Computed values

Compound & Space group & System & Theory & Remark & Result \\
\hline
all-amorphous Al$_2$O$_3$-on-In$_3$GaZn$_2$O$_8$ stack & - & O atom (bonded to 1 Ga at 1.83 Å, 1 Zn at 1.84 Å and 1 In at 2.16 Å; 3.7 Å from the defect's centre; 1.8 Å into the amorphous In3GaZn2O8 from the interface) at an In vacancy with added H (charge 0; 1.7 Å into the amorphous In3GaZn2O8 from the interface) in a stack & HSE06 ΔSCF & atoms' shifts narrowly missed their lab check; one small model of the interface & core-level O 1s binding-energy shift (relative to the same atom without the defect) -0.17 eV \\
Ag(111)-supported In5 cluster & - & adsorption only, no surface reaction & r2SCAN+rVV10 & this method missed its lab check; a larger cell may hold a lower, longer shape & energy of the heaped or upright form less the flat-lying form 0.61 eV \\
clean 2×1-reconstructed Si(001) surface & - & gain peak (mostly the antisymmetric C-H stretch of CH3 bonded to Ge) in the infrared difference spectrum (after less before, reacting groups only, field normal to the surface, 20 cm-1 line width) of the step GeH3CH3(g) → GeH2CH3* + H* (at the two atoms of one dimer (bare Si and bare Si)), lateral cell size 2.4 nm² & r2SCAN+rVV10 & the product may have lower forms & harmonic wavenumber 3119 cm-1 \\
single Al adatom at a close-packed step of Pt(100) & - & - & transition-state theory on PBEsol with r2SCAN+rVV10's prefactor & the same calculation in r2SCAN+rVV10 missed its lab check on barriers; the prefactor is assumed, and may be tenfold off & rate per path of descending the step by exchange (25 °C) 33 s⁻¹; rate per path of descending the step by exchange (100 °C) 6400 s⁻¹; rate per path of descending the step by exchange (250 °C) 2.7e+06 s⁻¹; rate per path of descending the step by exchange (400 °C) 7.6e+07 s⁻¹ \\
pristine (111) facet of Au & - & ordered monolayer of the carboxylic acid C8H8O2 (R-COOH → RCOO* + ½ H2, R = benzyl), 3.92 molecules/nm², 2 per cell & optB88-vdW on rev-vdW-DF2 geometries & not checked against measurements; noisy by about 0.05 eV; without the herringbone reconstruction & work function of the uncoated surface 5.51 eV \\
N on O's site near the interface of SiO2 on Si(001) & - & 0.3 Å into the Si from interface 2, at a site bonded to 2 Si, Fermi level at the VBM of Si, against N2 molecules and O2 molecules & HSE06 & one site in one model; includes a wider rearrangement of the stack; its depth differs with its charge; not checked against measurements & formation energy (charge +1) 4.15 eV \\
the product complex of the gas-phase protolysis Rh(EtCp)(CO)2 + CH3SH → Rh(CH3S)(CO)2 + EtCpH & - & singlet; EtCpH: 1-ethylcyclopentadiene & ωB97X-D3(BJ) & - & H-C distance (bond that the reaction forms) 1.10 Å; H-C Mayer bond order (bond that the reaction forms) 0.92 \\
CuCl* on Al-terminated θ-CuAl$_2$(001) with 5.5 Cu* per nm² already present & - & simulation cell of 1.46 nm² in the surface plane & rev-vdW-DF2 & an adsorbed state may be short-lived; the layer has a lower arrangement that the search missed & net Bader charge on the adsorbate -1.14 e; work function change on adsorption 0.15 eV; highest harmonic wavenumber of the adsorbate 267 cm-1 \\
amorphous Ga-Zn oxide (Ga:Zn = 2:1) & - & Zn atom (bonded to 5 O; 2.48 Å from the defect) at interstitial H (charge -1; as H on metal; nearest metals Ga at 1.6 Å, Zn at 2.5 Å, Zn at 3.0 Å, Zn at 3.1 Å and Zn at 3.2 Å) & HSE06 on r2SCAN geometries & such values missed their lab check; a learned potential made the glass; usually not the lowest form at this charge & quadrupole coupling C_Q of ⁶⁷Zn 27.2 MHz \\
a-Ga$_2$O$_3$ & - & O atom (bonded to 3 Ga; 3.18 Å from the defect) at an O vacancy (charge +2; the missing O was bonded to 3 Ga; nearest metals Ga at 1.6 Å, Ga at 2.1 Å, Ga at 2.2 Å, Ga at 3.1 Å and Ga at 3.3 Å) & LAK on r2SCAN geometries & such values missed their lab check; a learned potential made the glass; includes a lasting rearrangement of the glass & quadrupole coupling C_Q of ¹⁷O 3.56 MHz \\
zinc-blende ZnS(110) with one H$_2$S per top-layer Zn, one third dissociated to SH + H & - & N atom (in C2H8N, which has no bond to the surface; bonded to 2 H and 2 C; donating 2 H bonds to S) of reacted HNMe2 (turned into C2H8N (with H from the slab, with no bond to the surface)), coverage 0.82 × 10¹⁴ cm⁻² & HSE06 ΔSCF on r2SCAN+rVV10 geometries & not checked against measurements; the surface is metastable, as it has a lower form; other products may be lower & core-level N 1s binding-energy shift (relative to N bonded to H and 2 C in gaseous HNMe2) 1.96 eV \\
O-site N near the a-Al$_2$O$_3$/a-InGa$_3$Zn$_2$O$_8$ interface & - & mixed Al/Ga coordination (2 Al, 1 Ga), 1.8 Å inside a-Al$_2$O$_3$ from interface 1 & HSE06 & one site in one model; includes a wider rearrangement of the stack; this method missed its lab check & transition level above valence band of amorphous InGa3Zn2O8 (+2/+1) 1.83 eV; transition level below conduction band of amorphous InGa3Zn2O8 (+2/+1) 1.03 eV; transition level above valence band of amorphous Al2O3 (+2/+1) 1.54 eV; transition level below conduction band of amorphous Al2O3 (+2/+1) 3.90 eV \\
aqueous cleavage of the Si-O bond of Si(OSiH3)2(CH3)-OSiH3 (a cluster model of a low-k organosilicate) by water (helped by F⁻) & - & 3 extra explicit H2O, [etchant] = 1 M, associative pathway & ωB97M-V/SMD//B3LYP-D4 & this method missed its lab check & gas-phase electronic part of the Gibbs energy barrier at 25 °C -46.9 kJ/mol; zero-point part of the Gibbs energy barrier at 25 °C 2.8 kJ/mol; thermal enthalpy part of the Gibbs energy barrier at 25 °C -8.5 kJ/mol; entropic (-TΔS) part of the Gibbs energy barrier at 25 °C 76.8 kJ/mol \\
O-site N near the a-Al$_2$O$_3$/a-InGaZn$_4$O$_7$ interface & - & 6.4 Å into the a-InGaZn$_4$O$_7$ from interface 1 & TASK & one site in one model; the glass itself may hold the carrier; a nearby site is lower; a lower state of another sort isn't counted; includes a wider rearrangement of the stack; the same calculation in HSE06 missed its lab check & transition level above valence band of amorphous InGaZn4O7 (+5/+3) 0.20 eV; transition level above valence band of amorphous InGaZn4O7 (+5/+2) 0.35 eV \\
niobium subnitride & P-31m, trigonal & vacancy-mediated migration of lanthanum, on the Nb sublattice, in a pair with one Nb vacancy & PBEsol on r2SCAN geometries & not checked against measurements & solute-vacancy binding energy (positive if they attract) 1.18 eV \\
4H-SiC & P63mc & P on C's site next to vanadium (V, which isn't a vacancy) on Si's site, 4H polytype, charge +1, spin 1/2, on the quasi-cubic site of C and the quasi-cubic site of Si, about Cs symmetry, nucleus: V with 4 C at 1.89 to 2.40 Å, 1 P at 2.31 Å and 1 Si at 2.63 Å, part of the defect and with the most spin & DD-PBE0 on HSE06 geometries & - & net spin on the atom (in its Voronoi cell) 0.928 electrons \\
near-interface V_N in a pseudomorphic Al$_{0.5}$Ga$_{0.5}$N/GaN(0001) heterostructure & - & 4.1 Å into Al$_{0.5}$Ga$_{0.5}$N from interface 2, N-face (000-1) GaN against Al$_{0.5}$Ga$_{0.5}$N, site bonded to 2 Al + 2 Ga & HSE06 & one site in one model & net spin moment (charge state +3) 0.00 μB; shortest distance across the vacancy, Al-Ga (charge state +3) 3.98 Å \\
TiSi & Pnma & Ca on Ti's site, rich limits set by the pure elements or spontaneous vacancies, ignoring other compounds & optB86b-vdW on r2SCAN geometries & not checked against measurements & solution energy (Ti-rich, Ca from bulk Ca) 2.16 eV; solution energy (Si-rich, Ca from bulk Ca) 0.62 eV \\
the aqueous oxidation of the Ga-As bond of Ga(OH)2(H2O)-AsH2 (a cluster model of GaAs) by H2O2 & - & 6 further explicit waters, etchant at 1 mol/L, an alternative to the lowest path found, one-step oxidation & ωB97M-V/C-PCM//B3LYP-D4 & this method missed its lab check; a closed shell was kept, though an open one is lower; probably too high, as this functional overestimates saddles with a long O-O bond; the metal has fewer neighbors than in many solids, so may react far more easily than its film; the metal may hold too few waters; ωB97M-V's barriers on metals are below measured ones & Gibbs energy barrier at 25 °C (largest rise from the reactants or any minimum reached first) 135.6 kJ/mol \\
a-InGaZnO (In:Ga:Zn = 2:3:1) & - & O atom (bonded to 2 In and 2 Ga; 3.54 Å from the defect) at an O vacancy holding one H (charge -1; as H on metal; the missing O was bonded to 1 In, 1 Ga and 2 Zn; nearest metals Zn at 1.8 Å, Zn at 1.9 Å, Ga at 2.1 Å, In at 2.4 Å and In at 3.4 Å) & HSE06 on r2SCAN geometries & such values missed their lab check; a learned potential made the glass; metals trap two of the electrons, and in HSE06 such forms are almost never as stable as charge +1 & quadrupole coupling C_Q of ¹⁷O 3.03 MHz \\
amorphous In-Ga oxide (In:Ga = 1:5) & - & Ga atom (bonded to 4 O at 1.87 to 1.90 Å), defect-free, quenched sample 4 & LAK on r2SCAN geometries & such values missed their lab check; a learned potential made the glass & quadrupole coupling C_Q of ⁷¹Ga -17.2 MHz \\
a-InGaZnO (In:Ga:Zn = 5:1:6) & - & Zn atom (bonded to 4 O; 3.54 Å from the defect) at an O vacancy with one H 3.7 Å away (charge -1; as H on metal; the missing O was bonded to 2 In and 2 Zn; the metals nearest to the vacant site are Zn at 1.8 Å, In at 2.0 Å, Zn at 2.3 Å, In at 2.7 Å and In at 3.4 Å) & HSE06 on r2SCAN geometries & such values missed their lab check; a learned potential made the glass; it may ionize in a larger cell; metals trap two of the electrons, and in HSE06 such forms are almost never as stable as charge +1 & quadrupole coupling C_Q of ⁶⁷Zn 13.7 MHz \\
aqueous-phase oxidative attack of H$_2$O$_2$ on the Ge–Ge bond of a GeH(GeH$_3$)$_2$-GeH$_3$ cluster representing germanium & - & one-step oxidation, [etchant] = 1 M, 3 extra explicit H2O & LC-ωPBE-D3(BJ)/SMD//B3LYP-D4 & this method missed its lab check; ωB97M-V's barriers for Ge and SiGe are far above those from measured etch rates & log10 of the Eyring rate per bond in s⁻¹ (25 °C, 1 mol/L of etchant) -22.2 \\
HF-modified (5.4 nm⁻²) reconstructed a-Al$_2$O$_3$ surface with OH & - & recoil ejection of H2O from the surface, E$_{recoil}$ = 1.136 eV applied to H$_2$O as a whole along the outward surface normal, no covalent bond to the surface, O 0.96 Å below the topmost atom, 1.11 nm² surface cell, 0 K, one trajectory & r2SCAN molecular dynamics & may be off, as the trajectory didn't conserve energy well; a learned potential made the glass & kinetic energy of the H2O along the normal (at 155.8 fs) 0.24 eV \\
conversion of adsorbed Ru(acac)2(CO)$_2$ into adsorbed Ru(CH$_3$C(O)CHC(CH$_2$)O)(acac)(CO)$_2$ plus adsorbed H on Ru(0001) covered beforehand with 12.6 Si per nm² & - & 1.59 nm² cell, acac: acetylacetonate & rev-vdW-DF2 & the layer has a lower arrangement that the search missed; the search may have missed a lower arrangement of the layer; DFT didn't follow the whole path & C-H distance in the transition state (breaking bond) 1.65 Å; magnitude of the transition state's imaginary frequency (rigid slab) 805 cm-1; net Bader charge on the adsorbate in the transition state -3.22 e; zero-point correction to the forward barrier -0.16 eV \\
aluminium nitride & - & (Ge$_\text{Al}$–Ga$_\text{Al}$) defect complex, charge 0, spin 1/2, about Cs symmetry, nucleus: N with 4 Al at 1.88 to 1.89 Å, 4.8 Å from the atom with the most spin & PBEsol on HSE06 geometries & this charge is never the stable one; rough, as it's sensitive to the k-mesh & isotropic ¹⁴N hyperfine coupling a 12.3 MHz; axial ¹⁴N hyperfine coupling b (A∥ = a + 2b) 0.28 MHz \\
a-InGaZnO (In:Ga:Zn = 1:2:1) & - & Zn atom (neighbours O at 1.94, 1.95, 2.02 and 2.05 Å; nearest metal Ga at 2.97 Å; 2.21 Å from the defect) at interstitial H (charge +1; as a hydroxyl; nearest metals Zn at 2.2 Å, Zn at 2.6 Å, Ga at 2.7 Å, Ga at 2.8 Å and In at 2.9 Å) & LAK on r2SCAN geometries & such values missed their lab check; a learned potential made the glass & quadrupole coupling C_Q of ⁶⁷Zn 19.1 MHz; field-gradient asymmetry η 0.64 \\
the reaction SiCl3I* → SiCl2I* + Cl* on Ni/Si-terminated NiSi(010) (axes b < a < c) & - & - & r2SCAN+rVV10//rev-vdW-DF2 & not checked against measurements & reaction energy (each species adsorbed separately) -1.54 eV \\
gas-phase oxidative addition of SiH$_4$ to Mo(CH$_2$CHCHCH$_2$)$_2$ to form MoH(CH$_2$CHCHCH$_2$)$_2$(SiH$_3$) & - & - & ωB97X-D3(BJ) & - & Hirshfeld charge on the Mo in the first reactant 0.45 e; Si-H distance (reacting bond in the second reactant) 1.48 Å; Si-H Mayer bond order (reacting bond in the second reactant) 0.96; Hirshfeld charge on the Si in the second reactant 0.29 e \\
indium monophosphide & - & Pt$_\text{In}$, ground-state configuration in each charge state & r²SCAN & the spin is unsure & lowest principal value of the elastic dipole (positive if it expands the crystal) (charge +1, Fermi level at the valence band top) -8.5 eV; middle principal value of the elastic dipole (positive if it expands the crystal) (charge +1, Fermi level at the valence band top) -4.1 eV; highest principal value of the elastic dipole (positive if it expands the crystal) (charge +1, Fermi level at the valence band top) -4.1 eV \\
zinc-blende Si$_{0.5}$Ge$_{0.5}$ & - & (P$_\text{Si}$–P$_\text{Ge}$) defect complex, an ordered alloy, charge 0, C3v symmetry, local vibrational mode: the only one, 2-fold degenerate & HSE06 at r2SCAN's lattice & - & harmonic wavenumber (64-site cell, one k-point) 473 cm-1 \\
Pd-for-Mo substitution in amorphous Mo$_2$C & - & unweighted average over sites & PBEsol on r2SCAN geometries & not checked against measurements; a learned potential made the glass; sites were chosen for an easy hop of the host's atom & binding energy to a neighbouring Mo vacancy (positive if they attract) 0.45 eV \\